Calculated properties

rubidium tin sulfide (RbSnS4) (space group P21/c) by r2SCAN+rVV10 -> effective static dielectric constant seen by a point charge 9.2
InSiS3 (space group P-31m) by r2SCAN, without spin-orbit coupling, over all directions -> average electron effective mass 0.26 m0
SrPd4Pb2 intermetallic (space group I4/mcm), (100) surface by DFT-r2SCAN (remark: on (100), C next to Pd and Sr, H to Pd) -> energy barrier for CH4 dissociation from the molecularly adsorbed state (r²SCAN) 1.42 eV, E_a(CH4(g) dissociative adsorption, r2SCAN) 1.211 eV, r2SCAN dissociative adsorption energy of CH4 (adjacent fragments) 0.80 eV, r2SCAN transition-state energy for CH4 dissociation 1.21 eV
lanthanum ruthenium boride (LaRu3B2) (space group P6/mmm), (11-21) surface by DFT-r2SCAN (remark: on (11−21), next to La and Ru) -> energy barrier for H2O dissociation from the molecularly adsorbed state (r²SCAN) 0.26 eV, r2SCAN transition-state energy for H2O dissociation -0.556 eV
calcium hafnium nitride (CaHf4N5) (space group R-3m), neutral N vacancy, N-rich by DFT-r2SCAN -> E_f 3.2 eV
lanthanum manganese nitride (LaMnN2) (space group Pmmn), (110) surface, slab: large by DFT-r2SCAN -> ΔE_O* (r2SCAN) -1.296 eV
lead titanium oxide (Pb9Ti7O32) (space group Fmm2), no spin by DFT-HSE06 -> calculated density 7.69 g/cm³
TaNb2Mo2 intermetallic (space group Cmcm) by DFT-r2SCAN -> magnetic moment 0.0 μ_B/atom
CaRu2Al2B (space group P4/mmm) by DFT-PBEsol -> incompressibility 132 GPa
Ru5Rh4 intermetallic (space group I4/mmm) by DFT-PBEsol -> calculated density 12.61 g/cm³, energy relative to the most stable decomposition products 40 meV atom⁻¹, D(E_F) 0.88 per eV per atom
tetrasulfur dinitride (space group P42nm) by CCSD(T) on pairs of molecules (with Hartree-Fock, MP2 and D4 for the rest) -> CCSD(T) lattice energy 87.8 kJ/mol
Zr5As2Te4 (space group C2/m) by r2SCAN+D4 -> area-weighted mean surface energy from the Wulff construction 0.67 J m-2, dominant facet family's share of the equilibrium crystal shape (ECS) area 41 %, Wulff shape flatness 1.44, elongation ratio of the Wulff shape 1.03, sphericity (Wulff construction) 0.84, formation energy at a particle size of 5 nm -1.033 eV per atom